KTlSn$_2$Br$_6$ [R3, rhombohedral]
functional: PET-OMat-S (machine-learned potential)
transverse speed of sound in a polycrystal: 0.793 km/s
elastic Debye temperature: 77.38 K

Na$_7$TaO$_6$ [R3, rhombohedral]
functional: RPA@r2SCAN
formation energy: -1.98 eV per atom

Zn$_2$SnPbSb$_4$ [I$\bar{4}$, tetragonal], at a pressure of 3 GPa
functional: PET-OMat-S (machine-learned potential)
volume: 31.3 Å³ per atom

1T-vanadium(IV) sulfide
functional: rVV10
net magnetic moment: 0.19 μB per atom

Ga$_2$Se$_2$S [Cm, monoclinic], under biaxial strain of -4.5% in the (100) plane
functional: rVV10
energy relative to the unstrained cell: 31.79 meV/atom
mean in-plane stress, positive in tension: -3.857 GPa

Sn4S2TeSe [Pm]
functional: rVV10
mean electron effective mass: 0.25 electron masses

D022 WNi$_3$
functional: vdW-DF2
density of states within about 0.2 eV of the Fermi level: 0.803 states/eV per atom
mean Fermi velocity: 2.823 10⁵ m/s

MnFe$_7$ [Fm$\bar{3}$m, cubic]
functional: WC
density of states within about 0.2 eV of the Fermi level: 1.112 states/eV per atom
spin polarisation near the Fermi level: -59.04 %
largest spin moment on one atom: 3.067 μB

CaCuGe [P$\bar{6}$m2, hexagonal]
functional: r2SCAN+SOC
computed band gap: 0.00 eV

CsAgPtF$_6$ [P312, trigonal]
functional: r2SCAN+D3(BJ)-ATM
remark: doubtful
mean electron effective mass: 3.64 electron masses

MgB$_2$Se$_4$ [I4/m, tetragonal]
functional: r2SCAN meta-GGA
static dielectric constant: 9.4

dicobalt boride (Co$_2$B) [I4/mcm, tetragonal], +1.6% biaxial strain parallel to (001), zero out-of-plane strain
functional: HSE06 hybrid DFT
remark: without LO-TO splitting
highest zone-center phonon frequency: 683 cm⁻¹